Simulation summary

- O in fcc Rh at the Σ = 11 symmetric tilt boundary, GB plane (113), rotation axis [1-10], A = 0.84 nm² per solute: r2SCAN meta-GGA (remark: not checked against measurements) E_seg^FS (interstitial site in bulk Rh → most stable site on either fracture surface, negative = bound) -3.34 eV